Computed values

According to r²SCAN+U+rVV10, TiOCl [Pmmn, #59] has a mean atoms-in-molecules (AIM) basin volume for Ti of 8.8 Å3, a mean atoms-in-molecules (AIM) basin volume for O of 13.2 Å3 and a mean atoms-in-molecules (AIM) basin volume for Cl of 29.4 Å3.
At the r2SCAN meta-GGA level, the yttrium nickel silicide YNi6Si4 [P-6m2, #187] shows a mean atoms-in-molecules (AIM) basin volume for Y of 13.6 Å3, a mean atoms-in-molecules (AIM) basin volume for Ni of 12.2 Å3 and a mean atoms-in-molecules (AIM) basin volume for Si of 12.5 Å3.